Computed values

atomic N on the ferromagnetic Ni(111) surface, 2.1 N atoms/nm², most stable site by rev-vdW-DF2 (remark: this method missed its lab check on pure metals) -> adsorption energy (N taken from gaseous NH3 minus 3/2 H2, negative if exothermic) 0.57 eV